- coherent, periodic (001) multilayer of perovskite-phase BaTiO$_{3}$ and BaZrO$_{3}$, 2 and 2 cation planes in turn, stress-free, space group Pnc2, pseudocubic axes a ≤ b: DFT-LDA (remark: the same calculation in PBEsol on the r2SCAN+rVV10 structure missed its lab check) electronic dielectric constant along a 5.20, relative permittivity at optical frequencies for E ∥ b 5.20, ε$_{∞}$ along c 5.47